| compound | space group | method | lowest optical phonon frequency at Γ (imaginary shown as negative) [cm^-1] |
|---|---|---|---|
| ordered PtIn0.2Al0.8 | #123 | DFT (PBEsol) | 19.50 |
| Mn2P | I4/mcm | MACE-MPA-0 (machine-learned potential) | 123.8 |